Calculated properties

| formula | space group | system | method | remark | result |
|---|---|---|---|---|---|
| amorphous In-Zn oxide (In:Zn = 1:3) | - | In atom (with a share of the trapped electrons; neighbours O at 2.11, 2.24, 2.26 and 2.44 Å; nearest metal Zn at 2.74 Å; 1.89 Å from the defect) at an O vacancy (charge 0; the missing O was bonded to 1 In and 3 Zn; nearest metals Zn at 1.7 Å, In at 1.9 Å, Zn at 2.1 Å, Zn at 2.4 Å and Zn at 3.2 Å) | r²SCAN ΔSCF | not checked against measurements; a learned potential made the glass; it may ionize in a larger cell | In 3d chemical shift in binding energy, referenced to the average of all In sites in the defect-free film -0.50 eV |
| 2H-WSe2 | P63/mmc | Sr on W's site | r²SCAN+rVV10 with HSE06 band edges | a further charge may be stable | max. stable charge state q 0.00 e; lower limit of the stable charge states -2 e |
| the reaction CH* → C* + H* on Ir(211) | - | - | rev-vdW-DF2 | - | TS C···H distance (bond cleavage) 1.51 Å; ν<sub>imag</sub> of the transition state (magnitude, slab frozen) 956 cm-1; Bader charge on the adsorbate in the transition state (net) -0.43 e; change in forward activation energy on including zero-point energy -0.13 eV |
| the reaction Cu(hfac)2* → Cu(CF3C(O)CC(CF3)O)(hfac)* + H* on Al-terminated θ-CuAl2(001) precovered with 3.8 CH3 per nm² | - | 1.83 nm² cell, hfac: hexafluoroacetylacetonate | r²SCAN+rVV10//rev-vdW-DF2 | the same calculation in rev-vdW-DF2 missed its lab check on clean surfaces' barriers; the surface itself rearranges; the search may have missed a lower arrangement of the layer | apparent activation energy relative to the gas-phase reactant -3.64 eV |
| appearance of O⁺ from gaseous IrO<sub>2</sub> under electron impact (co-products: IrO + 2 e⁻) | - | - | ωB97M-V//ωB97X-D3(BJ) | not checked against measurements; includes a large, rough spin-orbit shift; a ground state's spin is unsure | thermochemical threshold at 0 K 19.01 eV |
| H<sub>2</sub>S(ads) on clean W(110) | - | coverage 0.88 per nm², reacted: split into S (on W) and 2 × H (on W), 2 S-H bonds opened | r²SCAN+rVV10 | this method missed its lab check; other products may be lower | adsorption energy with surface reaction, referenced to the gas-phase molecule (exothermic negative) -5.12 eV |
| electron-impact polar dissociation of FeH gas to H⁻ + Fe⁺ | - | - | PBE0-D3(BJ)//ωB97X-D3(BJ) | not checked against measurements; a ground state's spin is unsure | thermochemical threshold at 0 K 9.09 eV |
| gallium-doped germanium (Fd-3m) with a substitutional dopant concentration of 8.1×10²⁰ cm⁻³ (1.85 at.%) | - | periodically repeated neutral dopants, lattice constants fixed at the undoped r2SCAN values, no SOC, L-point conduction band edge | LAK on r²SCAN geometries | not checked against measurements | carrier group velocity at the Fermi surface divided by that of the pristine host band, corrected for the array's zone folding 1; unfolded spectral weight at the Fermi wave vector k<sub>F</sub> 95 %; site-projected band weight on Ga (Fermi surface) 3.8 %; host band weight on the substitution site before doping (at the Fermi surface) 1.9 % |
| gas-phase reaction SeH(OH) → Se + H2O | - | - | transition-state theory on PBE0-D3(BJ) | not checked against measurements; the products need a change of spin | log10 of the high-pressure-limit rate constant in s⁻¹ at 200 °C -6.3; log10 of the high-pressure-limit rate constant in s⁻¹ at 300 °C -2.9; log10 of the high-pressure-limit rate constant in s⁻¹ at 400 °C -0.5 |
| I-loss channel forming VI⁻ in DEA to gaseous VI<sub>2</sub> | - | - | CCSD(T)//ωB97X-D3(BJ) | not checked against measurements; a ground state's spin is unsure | thermochemical threshold at 0 K 2.04 eV |
| amorphous ZrF<sub>4</sub> | - | reaction Zr* + 4 F* + Al(CH3)3(g) → Zr vacancy + ZrF3(CH3)(g) + AlF(CH3)2(g) at a top Zr atom (originally bonded to 6 F), periodic surface cell, 1.39 nm² in area | rev-vdW-DF2//r²SCAN+rVV10 | r2SCAN+rVV10 missed its lab check on which materials etch; one site of one small amorphous model | overall reaction energy per atom removed 2.62 eV |
| diamond cubic Si | Fd-3m | Zn on Si's site next to interstitial Cu, charge 0, spin 1/2, about Cs symmetry, nucleus: Si with 4 Si at 2.35 to 2.36 Å, 3.81 Å from the atom with the most spin, mean of 2 alike | DD-PBE0 on HSE06 geometries | - | spin-up minus spin-down electron count in the atom's Voronoi cell 0.016 electrons |